{"formula": "MgTiCu2Ga2", "sg": "P-3m1, #164", "case": "fixed MgScCu2Ga2 cell", "xc": "r²SCAN", "mean nearest-neighbor separation [Å]": 2.605, "mean Ti-site bond distance (CN = 14) [Å]": 2.829}
{"formula": "tetragonal perovskite SrHfO3", "case": "under biaxial strain of +1.5% in the (110) plane, other dimensions fixed", "xc": "r²SCAN", "mean nearest-neighbor separation [Å]": 2.203, "minimum distance from O to its nearest neighbors [Å]": 2.077, "maximum first-shell O–neighbour separation r_max [Å]": 2.105}
{"formula": "VCu2", "sg": "Cmcm, #63", "case": "fixed VAu2 cell", "xc": "PBEsol", "mean nearest-neighbor separation [Å]": 2.768, "mean Cu-site bond distance (CN = 10) [Å]": 2.806}
{"formula": "PdPtF6", "sg": "R-3", "case": "+1% uniaxial strain along [0001], other dimensions held", "xc": "r²SCAN", "mean nearest-neighbor separation [Å]": 1.989, "maximum first-shell F–neighbour separation r_max [Å]": 2.110}
{"formula": "HfPt3S8", "sg": "P-3m1", "case": "on the lattice of TiPt3S8", "xc": "r2SCAN+D3(BJ)", "mean nearest-neighbor separation [Å]": 2.412, "mean Hf-site bond distance (CN = 6) [Å]": 2.515}
{"formula": "Ba2LuPO6", "sg": "Fm-3m", "case": "on the lattice of Ba2LuSbO6", "xc": "r²SCAN", "mean nearest-neighbor separation [Å]": 2.107, "mean P-site bond distance (CN = 6) [Å]": 1.823}
{"formula": "SrLa2TiO6", "sg": "R-3", "case": "on the lattice of CaLa2TiO6", "xc": "HSE06", "mean nearest-neighbor separation [Å]": 2.052, "mean Sr-site bond distance (CN = 6) [Å]": 2.350}
{"formula": "SrTaIr2Al", "sg": "I-4m2, #119", "case": "fixed SrHfIr2Al cell", "xc": "r²SCAN", "mean nearest-neighbor separation [Å]": 2.734, "mean Ta-site bond distance (CN = 4) [Å]": 2.587}
{"formula": "KBiZr2O6", "sg": "P4mm, #99", "case": "fixed KBiTi2O6 cell", "xc": "r²SCAN", "mean nearest-neighbor separation [Å]": 2.064, "mean Zr-site bond distance (CN = 5) [Å]": 1.982}
{"formula": "ordered Zn0.25Hg0.75Te", "sg": "R3m, #160", "case": "fixed CdHg3Te4 cell", "xc": "r²SCAN", "mean nearest-neighbor separation [Å]": 2.815, "mean Zn-site bond distance (CN = 4) [Å]": 2.767}
{"formula": "RhAl3", "sg": "P6_3/mmc, #194", "case": "fixed CoAl3 cell", "xc": "r²SCAN", "mean nearest-neighbor separation [Å]": 2.421, "mean Rh-site bond distance (CN = 11) [Å]": 2.570}
{"formula": "In2GaAsBi2", "sg": "Cm, #8", "case": "fixed In2GaAsSb2 cell", "xc": "r²SCAN", "mean nearest-neighbor separation [Å]": 2.793, "mean Bi-site bond distance (CN = 6) [Å]": 3.035}